DFT results

Nb₄Re₂N (#227) / r2SCAN meta-GGA / K0 262 GPa
BaPt₂(111) (#227) / r2SCAN meta-GGA / workfunction 2.42 eV
YScO3 (Ibca) / G0W0@r²SCAN / offset of the lowest direct bandgap above the fundamental bandgap in one-shot GW before excitonic corrections 0.03 eV
Hf6ON2 (P-31m) / Ziman's formula (on r²SCAN's electron-phonon coupling, with PBEsol's spin-orbit correction) / temperature coefficient of the phonon-limited resistivity at 300 K (r2SCAN, with any spin-orbit correction) 0.396 % per K
Ruddlesden-Popper Ba₂ZrO₄ / a fit to the RPA's screening (on r²SCAN's bands) / range-separation parameter μ 1.38 Å⁻¹
LiTiF₅ (#15) / r²SCAN+U / K0 22 GPa
BaCd₂O₃(110) (#44) / r2SCAN meta-GGA / surface energy σ 0.81 J m⁻²
Rh4Cu (R-3m) / r2SCAN meta-GGA / shear modulus G 129 GPa / elastic modulus (E) 332 GPa